Ta2NbRu2Cu (P4mm, no. 99)
functional: BEEF-vdW
volume: 16 Å³ per atom

BaSr2O3 (Immm, no. 71)
functional: MS0
volume: 20 Å³ per atom